DFT results

Task: estimate the DFT (r2SCAN) result for Ru diffusion by exchange with a vacancy in hexagonal TaN (space group P-62m) (substitutional on the Ta site, paired with a Ta vacancy, chemical potentials limited by the elemental phases or spontaneous vacancy formation, competing compounds neglected) (remark: this method missed its lab check; may not be converged with the cell's size; diffusion in real samples may be far faster).
Answer: activation energy of diffusion with equilibrium vacancies, Ta-rich 6.31 eV and activation energy of diffusion with equilibrium vacancies, N-rich 3.61 eV

Q: What does HSE06 on r2SCAN geometries give for an O atom (bonded to 2 Ga and 1 Zn; 3.06 Å from the defect) at interstitial H (charge -1; as H on metal; nearest metals Ga at 1.5 Å, Ga at 2.6 Å, Ga at 2.8 Å, Ga at 3.4 Å and Zn at 3.4 Å) in In-Ga-Zn oxide (amorphous, 1:2:1 metal atomic ratio) (remark: such values missed their lab check; a learned potential made the glass; usually not the lowest form at this charge; includes a lasting rearrangement of the glass)?
A: The ¹⁷O quadrupolar coupling constant C_Q is 4.72 MHz.

Q: What does hybrid DFT (HSE06) give for O replacing Se (O_{Se}) in orthorhombic Sb2Se3 (space group Pnma) (at the 4c position, 3 × Sb at ⟨d⟩ = 2.76 Å)?
A: The nearest-neighbour distance d_NN of O (neighbour: Sb), charge 0 is 2.01 Å and the O displacement from the ideal lattice site, charge state 0 is 0.70 Å.

Task: estimate the rev-vdW-DF2 result for the dissociation of adsorbed HCOOH to adsorbed HCOO and H on Ir(111) with 3.1 preadsorbed acetylacetonate ligands per nm² (1.61 nm² cell, acac: acetylacetonate) (remark: this method missed its lab check on clean surfaces' barriers; the layer has a lower arrangement that the search missed; counts from the reactant's rearranged layer; the top may be too high, as its layer is in a higher form than the reactant's; the search may have missed a lower arrangement of the layer; any barrier to entering the layer is left out).
Answer: E_TS relative to the gas-phase reactant 0.15 eV

Q: What does r2SCAN+rVV10 give for Cu_4 cluster on the clean m-WO3(001) surface (lowest-energy structure lying parallel to the surface) (remark: the flat form isn't level)?
A: The minimum Cu–Cu distance within the cluster is 2.29 Å, the distance to the nearest surface O atom is 1.84 Å, the overall charge state of the cluster from Bader charge analysis is 1.59 e, the net Hirshfeld spin moment of the cluster is 0.0 Bohr magnetons and the cluster–substrate binding energy excluding the relaxation of the detached cluster (positive = bound) is 6.27 eV.

Task: estimate the hybrid DFT (HSE06) result for Se on As's site next to a vacancy of Ga in zinc-blende GaAs (space group F-43m) (in its lowest form at each charge).
Answer: relaxation volume in charge state -2 with the Fermi level at the valence band maximum -12.9 Å^3, charge-state -2 relaxation volume, Fermi level pinned to the conduction band edge -50.4 Å^3, strain derivative of the defect formation energy, dE_f/dε, for biaxial tension in the (001) plane, q = -2, E_F at the VBM 67 meV/%, minimum ∂E_form/∂ε over orientations, uniaxial tension along [110] with lateral relaxation, charge state -2, Fermi level at E_v 30 meV/% and upper limit over orientations of the formation energy vs. tensile strain slope, uniaxial stress along [110], charge -2, Fermi energy at the valence band edge 35 meV/%

Q: What does HSE06 on r2SCAN geometries give for an O atom (bonded to 2 In and 1 Ga; 3.93 Å from the defect) at interstitial H (charge -1; as a hydroxyl; nearest metals Ga at 2.5 Å, Ga at 2.5 Å, In at 2.6 Å, In at 2.7 Å and In at 2.8 Å) in In-Ga-Zn oxide (amorphous, 4:1:1 metal atomic ratio) (remark: such values missed their lab check; a learned potential made the glass; the structure isn't a minimum in HSE06; metals trap two of the electrons, and in HSE06 such forms are almost never as stable as charge +1)?
A: The ¹⁷O quadrupolar coupling constant C_Q is 4.54 MHz.

Task: estimate the rev-vdW-DF2 result for a single I_Sc defect 4.8 Å beneath the Sc-terminated ScSi(010) surface (lattice constants c < a < b) (remark: run without spin, though it may be magnetic; metastable, as a structure with a displaced host atom lies lower).
Answer: perpendicular height of iodine measured from the outermost atoms of the clean surface -4.03 Å, shift of I from its lattice site 0.80 Å, I–Si nearest-neighbour distance 2.61 Å, I–Sc nearest-neighbour distance 3.01 Å, net charge on iodine (Bader partitioning) -0.64 e and maximal displacement magnitude among host atoms 0.66 Å

Q: What does DFT (r2SCAN) give for InP (F-43m) with Zr on 3.12% of the In sites (6.1×10²⁰ cm⁻³) (periodic array of neutral dopants, at the undoped r2SCAN+rVV10 lattice, site symmetry -42m, no spin-orbit coupling) (remark: not checked against measurements; another form is close in energy, and other methods may prefer it; dopant states pin the Fermi level, so the carrier count is an estimate)?
A: The spectral weight of the unfolded conduction band at the level corresponding to one electron per dopant is 84 %, the contribution of zirconium orbitals to the conduction band at the hypothetical Fermi surface for one electron per dopant is 8.4 % and the replaced-atom character of the undoped conduction band at the energy corresponding to a filling of one electron per dopant is 1.9 %.

Task: estimate the ωB97M-V/SMD//B3LYP-D4 result for the reaction in which water breaks the Si-H bond of aqueous SiH2(OH)-H (associative route in pure H₂O, 3 explicit waters in addition to the reactants) (remark: this method missed its lab check).
Answer: in vacuo electronic energy contribution to the free energy of activation at 25 °C 55.8 kJ mol⁻¹, ΔΔG‡_solv (continuum model, 25 °C) 8.8 kJ mol⁻¹, zero-point energy contribution to the Gibbs free energy of activation at 25 °C 2.1 kJ mol⁻¹, thermal contribution to the activation enthalpy (excluding zero-point energy) at 25 °C -5.3 kJ mol⁻¹ and activation entropy term −TΔS‡ at 25 °C 47.1 kJ mol⁻¹

Q: What does DFT (r2SCAN) give for interstitial H in amorphous In-Al-Zn-O with an In:Al:Zn atomic ratio of 3:1:2 (q = -1, H–Zn = 1.68 and 1.76 Å, nearest O at 2.52 Å from H) (remark: a learned potential made the glass; this method's wavenumbers just missed their lab check)?
A: The highest harmonic vibrational frequency of H is 1416 cm-1 and the Bader net charge on hydrogen is -0.44 e.

Q: What does r2SCAN+rVV10 give for the etch step (*Si)SiF3 + Br(g) → *Si• + SiBrF3(g) (Br• breaking the last Si-Si back bond; once the site has reacted with 2 F2) on Si(111) with one F on each top Si atom (1.15 nm² surface cell) (remark: not checked against measurements; an adsorbed atom starts beneath the surface)?
A: The energy to desorb the gaseous product is 0.41 eV.